Simulation summary

At the HSE06 hybrid DFT level, orthorhombic Zn2Mg3Au (No. 38) shows a cell volume per atom of 17.6 Å³ per atom. At the optB88-vdW level, Mo2Ir (P-6m2) shows a cell volume per atom of 15.4 Å³ per atom. At the HSE06 hybrid DFT level, trigonal InHgTlCl6 (No. 149) shows a cell volume per atom of 31.8 Å³ per atom. According to DFT-LDA, tetragonal Pd3Ge (No. 140) has a cell volume per atom of 14.3 Å³ per atom. At the HSE06+D3(BJ) level, SrTl2O2 (R-3m) shows a cell volume per atom of 19.8 Å³ per atom. At the r2SCAN meta-GGA level, orthorhombic ordered SrMg0.5Zn0.5 (No. 65) shows a cell volume per atom of 32.9 Å³ per atom. According to r2SCAN meta-GGA, hexagonal InNi6Ta (No. 187) has a cell volume per atom of 12.2 Å³ per atom. According to r2SCAN+SOC, tetragonal HfTe (No. 109) has a cell volume per atom of 23.5 Å³ per atom.